Calculated properties

| Formula | Symmetry | Case | Theory | Remark | Result |
|---|---|---|---|---|---|
| a single Zn adatom at a close-packed step of Cu(100) | - | - | RPBE | - | energy at the step's foot relative to the terrace -0.266 eV |
| Ta(CH3O)2(NH3)* → Ta(CH3O)2(NH2)* + H* on the N-terminated ε-TaN(10-11) surface | - | - | r2SCAN+rVV10//rev-vdW-DF2 | this method puts whole depositions too far uphill | reaction energy (each species adsorbed separately) -1.47 eV |
| beta-Ga2O3 | - | C at the O position, three-coordinated O site next to two tetrahedral Ga, q = -1, 1 unpaired electron, carrier scattering omitted, defect concentration 1×10²⁰ cm⁻³ | PBEsol (partly with r2SCAN force constants) + T-matrix and Boltzmann transport | the same calculation in r2SCAN missed its lab check on dopants that give free carriers; the defect's scattering is probably a little low; leaves out scattering by the defect's spin or reorientation | mean phonon-defect scattering rate from the force-constant change alone (1.5 THz) 0.48 ns⁻¹; mean phonon-defect scattering rate from the force-constant change alone (2 THz) 2.2 ns⁻¹; mean phonon-defect scattering rate from the force-constant change alone (3 THz) 17 ns⁻¹; mean phonon-defect scattering rate from the force-constant change alone (4 THz) 39 ns⁻¹; mean phonon-defect scattering rate from the force-constant change alone (6 THz) 37 ns⁻¹ |
| bare Mo(110) | - | band of the Mo-O stretch of O bonded to Mo (one mode per cell) at the reacting site after the step MoOCl4 → MoOCl3* + Cl*, 1.1 nm² cell | r2SCAN+rVV10 | the product may have lower forms | mean length of the stretching bonds 1.687 Å; Cartesian force constant between the bond's two atoms (along the bond) 42.7 eV/Å² |
| quartz (SiO2) | #154 | Zr at the Si position next to Zr at the Si position, ground-state structure at each charge state q | DD-r2SCAN | the supercell may bias an open shell's anisotropy; depends on the cell's size; not checked against measurements | lowest principal value of the elastic dipole (positive if it expands the crystal) (charge +1, Fermi level at the valence band top) -5.6 eV; middle principal value of the elastic dipole (positive if it expands the crystal) (charge +1, Fermi level at the valence band top) 3.6 eV; highest principal value of the elastic dipole (positive if it expands the crystal) (charge +1, Fermi level at the valence band top) 14.9 eV |
| rhombohedral LaAlO3 | - | Co at the Al position, overall spin moment 3 μB when the defect charge is -1, 2 μB when it is -2 | DD-r2SCAN | a lower electronic state was found; such barriers missed their lab check, and real ones can be far lower | classical capture barrier from the configuration-coordinate curves (electron capture at charge -1) 0.08 eV; Marcus capture barrier (electron capture at charge -1) 0.08 eV |
| W(CO)6 adsorbed on a free monolayer of WS2 | - | coverage 0.72 per nm², intact | ωB97M-V//r2SCAN+rVV10 | not checked against measurements | adsorption energy (negative if bound) -0.45 eV |
| surface-hydroxylated m-HfO2(-111) (2.3 OH_t and 2.3 OH_br per nm²) | - | N atom (in C16H41HfN4; bonded to H, 2 C and Hf) of reacted Hf(NEt2)4 (turned into C16H41HfN4 (with H from the slab, on O)), 0.57 nm⁻² coverage | HSE06 ΔSCF on r2SCAN+rVV10 geometries | not checked against measurements; other products may be lower | core-level N 1s binding-energy shift (relative to N bonded to 2 C and Hf in gaseous Hf(NEt2)4) 1.77 eV |
| hydroxylated α-Al2O3(0001), with 15.3 bridging OH per nm² | - | band of the O-H stretch of OH bonded to two Al (the lower in wavenumber of 2 such; one mode per cell) at the reacting site before the step O-H* + Ru(EtCp)2 → O-Ru(EtCp)* + EtCpH, 1.4 nm² cell | GGA-PBEsol | such values missed their lab check in r2SCAN+rVV10 | harmonic wavenumber 3674 cm-1 |
| bare (100)-oriented germanium surface with asymmetric dimers in a primitive (2×2) pattern | - | F atom (bonded to C; one of 3 alike) of intact adsorbed CF3COOH, 0.78 nm⁻² coverage | r2SCAN+rVV10 | - | bond length F-C 1.34 Å; height above the adsorbate-free surface's top heavy atom 2.5 Å |
| ZnO | - | Si at the Zn position next to Ag at the Zn position, charge +2, spin 1/2, about C1 symmetry, nucleus: Zn with 4 O at 1.96 to 1.98 Å, 3.1 Å from the atom with the most spin | r2SCAN on HSE06 geometries | - | net spin on the atom (in its Voronoi cell) 0.014 electrons |
| clean (2 × 1) Si(001) surface | - | band of the umbrella of SiH3 bonded to Si (mixed with the wag of SiH2 bonded to C and Si; one mode per cell) at the reacting site after the step Si2H6(g) → Si2H5* + H* (at the two atoms of one dimer (bare Si and bare C)), in-plane cell area of 2.4 nm² | r2SCAN+rVV10 | not checked against measurements; the product may have lower forms | infrared intensity (per cell, field normal to the surface) 0.2 km/mol |
| Al(CH3)F(ads) on RuAl(110) with Al/Ru termination | - | - | optB88-vdW//rev-vdW-DF2 | the same calculation in rev-vdW-DF2 missed its lab check; some starts fell apart, so it may be short-lived | formation energy (against Al(s), CH4(g), HF(g) and H2(g)) -2.45 eV |
| *OCHCH2CO → *CHCH2CO + *O over Ir(100) | - | - | optB88-vdW//rev-vdW-DF2 | the same calculation in rev-vdW-DF2 missed its lab check | activation barrier from the adsorbed reactant 0.59 eV |
| SiO2 on 4H-SiC(11-20) | - | Si vacancy with added 2 H (charge -2; 2.2 Å into the 4H-SiC from the interface; nearest its centre are H at 0.8 Å, H at 0.8 Å and C at 1.8 Å) in a stack | PBEsol on HSE06 geometries | atoms' shifts narrowly missed their lab check; one small model of the interface | initial-state C 1s binding-energy shift caused by the defect (one atom 1.8 Å from the defect's centre) -1.34 eV; initial-state C 1s binding-energy shift caused by the defect (one atom 1.9 Å from the defect's centre) -1.41 eV; initial-state C 1s binding-energy shift caused by the defect (mean over 2 atoms 2.2 Å from the defect's centre) -2.38 eV; initial-state Si 2p binding-energy shift caused by the defect (one atom 2.8 Å from the defect's centre) -0.85 eV; initial-state Si 2p binding-energy shift caused by the defect (one atom 2.9 Å from the defect's centre, the 3rd highest in value of 3 sorts there) -1.52 eV; initial-state Si 2p binding-energy shift caused by the defect (one atom 2.9 Å from the defect's centre, the 2nd highest in value of 3 sorts there) -1.09 eV |
| zinc blende Si0.5Ge0.5 | #216 | Ge-site vacancy next to P at the Ge position, chemically ordered alloy, total spin moment of 0 μ_B in the +1 charge state and 1 μ_B in the 0 charge state, with the 0 state in a metastable geometry | DD-r2SCAN | the same atoms are lower as another defect | mass-weighted displacement ΔQ between the charge states (+1/0) 4.00 amu^½ Å; largest displacement of an atom between the charge states (+1/0) 0.28 Å |
| gaseous RhMeF2 | - | name: difluoro(methyl)rhodium | binary-encounter-Bethe (BEB) theory on Hartree-Fock orbitals with an ωB97M-V threshold | not checked against measurements | electron-impact ionization rate coefficient (Maxwellian electrons, kT = 2 eV) 6.3e-17 m³/s; electron-impact ionization rate coefficient (Maxwellian electrons, kT = 3 eV) 7.1e-16 m³/s |
| amorphous In-Zn oxide (In:Zn = 1:3) | - | Zn atom (bonded to 4 O; 2.73 Å from the defect) at an O vacancy holding one H (charge -1; as H on metal; the missing O was bonded to 2 In and 1 Zn; nearest metals Zn at 1.9 Å, In at 2.1 Å, In at 2.2 Å, Zn at 2.6 Å and Zn at 2.9 Å) | r²SCAN | such values missed their lab check; a learned potential made the glass; it may ionize in a larger cell; metals trap two of the electrons, and in HSE06 such forms are almost never as stable as charge +1 | quadrupole coupling C_Q of ⁶⁷Zn -23.7 MHz; field-gradient asymmetry η 0.62 |
| gaseous GeMe3Et | - | name: ethyltrimethylgermane | G0W0@ωB97X-D3(BJ)//ωB97X-D3(BJ) | - | binding energy of occupied level 1 (counted from the highest, with levels of like energy grouped) 9.9 eV; binding energy of occupied level 2 (counted from the highest, with levels of like energy grouped) 10.4 eV; binding energy of occupied level 3 (counted from the highest, with levels of like energy grouped) 12.5 eV; binding energy of occupied level 4 (counted from the highest, with levels of like energy grouped) 12.9 eV; binding energy of occupied level 5 (counted from the highest, with levels of like energy grouped) 13.7 eV; binding energy of occupied level 6 (counted from the highest, with levels of like energy grouped) 14.1 eV |
| TiSi | #62 | interstitial Ir | r²SCAN | - | Bader charge of Ir -2.07 e; magnetic moment of Ir 0 μB; relaxation volume 25.3 Å³; shortest Ir-Si distance 2.32 Å; shortest Ir-Ti distance 2.36 Å |
| clean AlN(10-10) slab | - | C atom (in C2H5; bonded to 3 H and C) of the adsorbed product of the step ZnEt2 → ZnEt* + Et*, 1.08 nm⁻² coverage | r2SCAN ΔSCF on r2SCAN+rVV10 geometries | not checked against measurements; the product may have lower forms | core-level C 1s binding-energy shift (relative to C bonded to 3 H and C in gaseous ZnEt2) -0.84 eV; initial-state part of the C 1s shift (relative to C bonded to 3 H and C in gaseous ZnEt2) 0.71 eV; final-state (screening) part of the C 1s shift (relative to C bonded to 3 H and C in gaseous ZnEt2) -1.55 eV |
| Y-substituted polar orthorhombic HfO2 with Y on 12.5% of cation sites and 3.12% of the O sites vacant to compensate it | - | (001) layer under equibiaxial strain of 0%, one Hf28Y4O62 special quasi-random cell, domain-wall-free switching with interchange of spacer and polar sublayers | r²SCAN | the same calculation in r2SCAN+rVV10 missed its lab check; real films switch at far lower fields | intrinsic coercive field from the path's steepest slope (forward) 9.1 MV/cm; intrinsic coercive field from the path's steepest slope (backward) 3.6 MV/cm |
| Hf | #194 | interstitial Mn | r²SCAN | - | magnetic moment of Mn 0 μB; relaxation volume 15.1 Å³; shortest Mn-Hf distance 2.40 Å |
| reaction Ru(cymene)(chd)* → Ru(cymene)* + chd* on Ru(0001) precovered with 10.1 H per nm² | - | 1.59 nm² cell, chd: 1,3-cyclohexadiene, cymene: p-cymene | harmonic transition-state theory on RPBE//rev-vdW-DF2 | the layer rearranges into a higher form than its reference, and a lower one may exist; the search may have missed a lower arrangement of the layer; the path may rise further; any barrier to entering the layer is left out; only an estimate, as no saddle converged; may be too fast, as any rise to the separated fragments isn't counted | log10 of the reaction probability per collision from the gas (300 °C, if the layer doesn't block it) -26.8 |
| MnP-type NiSi (011) twin boundary with Co in place of Si | - | 1.51 solute atoms/nm² | GGA-PBEsol | not checked against measurements; the solute's site lies off the boundary plane | segregation energy from the same sort of site in bulk NiSi (negative if bound) (most stable site) 0.14 eV |
| (0001) surface of β-Si3N4 bearing 6.0 NH2 and 6.0 NH per square nanometer | - | band of the scissor of NH2 bonded to Si (mixed with the scissor of NH2 bonded to Hf and Si; one mode per cell) at the reacting site after the step N-H* + N-HfCl3* → (N)2HfCl2* + HCl (earlier: HfCl4 binds at N-H and loses Cl as HCl), in-plane cell area of 1.5 nm² | r2SCAN+rVV10 | the product may have lower forms | share of the named motion in the band 66 % |
| YF3(010) | - | ligand transfer F* + AlCl(CH3)2 → Cl* + AlF(CH3)2, which hands Cl to a top Y atom (originally bonded to 8 F), 1.66 nm² cell | HSE06-D3(BJ)//r2SCAN+rVV10 | r2SCAN+rVV10 missed its lab check on barriers; a higher saddle may lie on the way; a lower path may exist | activation barrier (from the adsorbed state) 0.37 eV; transition-state energy (relative to the separated reactants) -1.22 eV; reverse barrier (from the adsorbed products) 0.81 eV; overall barrier (largest rise from any state to a later one, desorption included) 1.88 eV |
| ordered AlSb0.5As0.5 | #115 | I at the As position, ordered alloy, under the most favorable growth conditions for the defect, Δμ_I = -1.06 eV and Δμ_As = -1.22 eV relative to the elemental phases | r2SCAN+rVV10 with HSE06 band edges + a hydrogenic model with r2SCAN's band mass | not converged with the cell's size; not checked against measurements | formation energy with Fermi level at valence band top (charge +1) 1.37 eV; formation energy with Fermi level at valence band top (charge 0) 2.68 eV |
| In-Ga-Zn oxide (amorphous, 1:1:2 metal atomic ratio) | - | O atom (bonded to 2 In and 1 Ga; 3.91 Å from the defect) at an O vacancy holding two H (charge +2; as one H on metal and a hydroxyl; the missing O was bonded to 1 In, 1 Ga and 2 Zn; nearest metals Zn at 2.0 Å, Zn at 2.0 Å, In at 2.2 Å, Ga at 2.4 Å and Zn at 3.4 Å) | LAK on r2SCAN geometries | such values missed their lab check; a learned potential made the glass | quadrupole coupling C_Q of ¹⁷O 5.28 MHz |
| 4H-SiC | - | Mg at the Si position next to Mg at the Si position, ground-state structure at each charge state q | r²SCAN | the spin is unsure; not checked against measurements | transition level above valence band (0/-1) 0.44 eV; pressure coefficient of the transition level's height above the valence band (0/-1) 1 meV/GPa; pressure coefficient of the transition level's depth below the conduction band (0/-1) 1 meV/GPa |
| the gas-phase abstraction Cu(iPr-amd) + O → Cu(CH3CH(CH3)NC(CH3)NC(CH3)CH3) + OH | - | iPr-amd: N,N'-diisopropylacetamidinate | ωB97X-D3(BJ) | - | C-H distance (reacting bond in the first reactant) 1.11 Å; C-H Mayer bond order (reacting bond in the first reactant) 0.90; Hirshfeld charge on the Cu in the first reactant 0.36 e; Hirshfeld charge on the C at the reaction site in the first reactant -0.01 e |
| amorphous indium-gallium oxide (3:1 In:Ga) | - | O atom (neighbours Ga at 1.86 Å (which has 4 O), In at 2.09 Å (5 O), In at 2.22 Å (5 O); 2.57 Å from the defect) at an O vacancy (charge 0; the missing O was bonded to 3 In and 1 Ga; nearest metals Ga at 1.6 Å, In at 2.0 Å, In at 2.3 Å, In at 2.7 Å and Ga at 3.4 Å) | r2SCAN ΔSCF | not checked against measurements; a learned potential made the glass; it may ionize in a larger cell | core-level O 1s binding-energy shift (relative to its element's mean in the defect-free film) 0.06 eV |